DFT results

compound  space group  case  theory  remark  midgap formation energy [eV]
Pb2ZrTiO6  P4mm  O vacancy, site 1b at 0.5 0.5 0.41, in the growth that favours it most  r2SCAN with HSE06 band edges  further charges may be stable  0.05